crystal  symmetry  system  functional  remark  result
InNbO4  #13  Se on the In site, 1 of 4 replaced  r2SCAN+rVV10  -  net spin magnetisation per cell 1 μ_B
double perovskite Ca2MnWO6  -  Mo on the W site, 1 of 4 replaced  r2SCAN+rVV10  not the ground state  net spin magnetisation per cell 20 μ_B; maximum local spin moment 4.229 μ_B
Ca2BiTaO6  #148  Sn on the Bi site, 1 of 4 replaced  DFT-PBEsol  doubtful  net spin magnetisation per cell 0.407 μ_B; maximum local spin moment 0.091 μ_B
Mg2SnZnO4  #25  Al on the Zn site, 1 of 4 replaced  r2SCAN+D3(BJ)  doubtful  net spin magnetisation per cell 0.259 μ_B; maximum local spin moment 0.017 μ_B
stannite Cu2CoSnSe4  -  Bi on the Sn site, 1 of 4 replaced  r2SCAN+rVV10  doubtful  net spin magnetisation per cell 0.111 μ_B; maximum local spin moment 2.277 μ_B
B1 CdS  -  Ti on the Cd site, 1 of 27 replaced  DFT-r2SCAN  doubtful: the moment doesn't fit the electron count, so bands are partly filled on this k-mesh  net spin magnetisation per cell 1.25 μ_B; maximum local spin moment 1.058 μ_B
LuSBr  Pmmn  As substituting for S, 1 in 8  BEEF-vdW  -  net spin magnetisation per cell 0.997 μ_B; maximum local spin moment 0.314 μ_B
Rb2CaNiF6  #225  neutral F vacancy, 30-atom host supercell  DFT-r2SCAN  -  net spin magnetisation per cell 5 μ_B; maximum local spin moment 1.763 μ_B
Ra2YOsO6  I4/mmm  neutral Y-on-Ra antisite, 40-atom cell  r2SCAN+rVV10  not the ground state  net spin magnetisation per cell 11 μ_B; maximum local spin moment 1.490 μ_B
GeSe2  Fdd2  Sc substituting for Ge (site 1 of 2), 1 in 12  r2SCAN+rVV10  doubtful  net spin magnetisation per cell 0.330 μ_B; maximum local spin moment 0.052 μ_B
Mg6VFeO8  #123  neutral Mg vacancy (site 1 of 3), 32-atom host supercell  DFT-HSE06  -  net spin magnetisation per cell 12 μ_B; maximum local spin moment 3.632 μ_B
Al2Te2ClI  Cm  Hg substituting for Al (next to 1 Cl), 1 in 12  r2SCAN+D3(BJ)-ATM  -  net spin magnetisation per cell 1 μ_B; maximum local spin moment 0.404 μ_B
CaPS3  -  Se on the P site in a sheet, 1 of 6 replaced  N12-SX  -  net spin magnetisation per cell 1 μ_B
sodalite-type Mg4P6N12S  -  Ag on the Mg site, doped with 12.5% silver  DFT (LDA)  -  net spin magnetisation per cell 1 μ_B; maximum local spin moment 0.263 μ_B
geikielite (MgTiO3)  -  Ir on the Ti site, 1 of 8 replaced  LAK  -  net spin magnetisation per cell 1 μ_B; maximum local spin moment 0.731 μ_B
ordered In0.8Al0.2P0.8Sb0.2  #8  neutral In vacancy (site 1 of 4), 30-atom host supercell  DFT-PBEsol  doubtful: the moment doesn't fit the electron count, so bands are partly filled on this k-mesh  net spin magnetisation per cell 0.767 μ_B; maximum local spin moment 0.112 μ_B
MgGeO3 ilmenite  -  Co on the Mg site, doped with 12.5% cobalt  MVS  -  net spin magnetisation per cell 2.993 μ_B; maximum local spin moment 2.715 μ_B
ordered Rb2K0.5Na0.5Sb  #187  Sn on the Sb site (next to 3 K and 8 Rb), 1 of 8 replaced  DFT-r2SCAN  doubtful: the moment doesn't fit the electron count, so bands are partly filled on this k-mesh  net spin magnetisation per cell 1.201 μ_B; maximum local spin moment 0.334 μ_B
Mg2CoWO6  #146  Ag on the Mg site (site 1 of 2), 1 of 8 replaced  MS-PBEl  -  net spin magnetisation per cell 13 μ_B; maximum local spin moment 2.822 μ_B
Hf3NbMn8  P3m1  Ti substituting for Hf (next to 1 Hf, 12 Mn and 3 Nb), 1 in 9  DFT-PBEsol  doubtful  net spin magnetisation per cell 6.277 μ_B
chalcopyrite CuBSe2  -  Pd on the Cu site, doped with 6.25% palladium  r2SCAN+D3(BJ)  -  net spin magnetisation per cell 1 μ_B; maximum local spin moment 0.411 μ_B
SrMg2N2  #99  Cu on the Mg site, doped with 25% copper  DFT-r2SCAN  -  net spin magnetisation per cell 1 μ_B; maximum local spin moment 0.360 μ_B
Hg2NBr  #194  Te on the Br site (6-fold site), 1 of 8 replaced  DFT-r2SCAN  -  net spin magnetisation per cell 1 μ_B; maximum local spin moment 0.601 μ_B
SrZnSbF  #129  neutral interstitial Zn, 32-atom host supercell  DFT-PBEsol  doubtful  net spin magnetisation per cell 0.221 μ_B; maximum local spin moment 0.048 μ_B
La3CuSnSe7  #173  Bi on the Se site (site 1 of 3), 1 of 14 replaced  DFT-r2SCAN  -  net spin magnetisation per cell 1 μ_B; maximum local spin moment 0.275 μ_B
β′-MoO3  P21/c  P substituting for Mo (4-fold site), 1 in 8  MVS  -  net spin magnetisation per cell 1.002 μ_B; maximum local spin moment 0.520 μ_B
Cs2CuAuI6  I4/mmm  neutral I vacancy (6-fold site), 30-atom cell  DFT-r2SCAN  -  net spin magnetisation per cell 1 μ_B; maximum local spin moment 0.302 μ_B
RbAgI2  #119  neutral interstitial Ag, 36-atom host supercell  MGGAC  doubtful: the moment doesn't fit the electron count, so bands are partly filled on this k-mesh  net spin magnetisation per cell 0.810 μ_B; maximum local spin moment 0.226 μ_B
Sr3MnN3  #63  Pt on the Mn site, 1 of 4 replaced  DFT-r2SCAN  -  net spin magnetisation per cell 1 μ_B; maximum local spin moment 1.346 μ_B
ilmenite ZnSnO3  -  Ag on the Sn site, 1 of 8 replaced  vdW-DF-C09  -  net spin magnetisation per cell 1 μ_B; maximum local spin moment 0.313 μ_B
rhombohedral perovskite LaGaO3  -  neutral Ga vacancy, 30-atom host supercell  PBEsol+D3  -  net spin magnetisation per cell 3 μ_B; maximum local spin moment 0.402 μ_B
ordered Mg0.4Zn0.6S0.8Se0.2  #8  neutral Zn vacancy (next to 3 S and 1 Se), 30-atom host supercell  WC  doubtful: the moment doesn't fit the electron count, so bands are partly filled on this k-mesh  net spin magnetisation per cell 1.483 μ_B; maximum local spin moment 0.427 μ_B